Simulation summary

Task: estimate the one-shot HSE06 on r²SCAN+rVV10 orbitals and geometries result for a Pca2_1 ZrO2 (001) slab in vacuum (3 cation layers) (polar axis along c, 2 H2O adsorbed on each surface and 1 H⁺ transferred from the positive to the negative surface per 27 Å² cell) (remark: this method missed its lab check; sensitive to the arrangement of H; the k-mesh can miss a band edge).
Answer: ionisation energy (from the bulk band edge, polarization's positive face) 6.89 eV and ionisation energy (from the bulk band edge, polarization's negative face) 6.56 eV

Q: What does HSE06 on r²SCAN+rVV10 geometries give for a free-standing (100) film of 6 cation layers cut from antipolar orthorhombic (Pbca) HfO2 (indexed on a 10.0 × 5.2 × 5.0 Å cell, with 4 H2O taken up on each face per 26 Å² cell) (remark: this method missed its lab check; some molecules are loosely bound and turn easily; sensitive to the arrangement of H; the k-mesh can miss a band edge)?
A: The ionisation energy (from the bulk band edge, mean of both faces) is 8.79 eV.

Task: estimate the one-shot HSE06 on r²SCAN+rVV10 orbitals and geometries result for a Pca2_1 Hf0.5Zr0.5O2 (011) slab in vacuum (8 cation layers) (polar axis c, Hf and Zr in alternate planes, with 1 × (O replaced by N on the positive face and O replaced by F on the negative face) per 37 Å² cell) (remark: not checked against measurements; the k-mesh can miss a band edge).
Answer: ionisation energy (polarization's positive face) 6.64 eV, ionisation energy (polarization's negative face) 6.82 eV, electron affinity (polarization's positive face) 1.63 eV, electron affinity (polarization's negative face) 1.81 eV and computed band gap (counting any surface states) 5.0 eV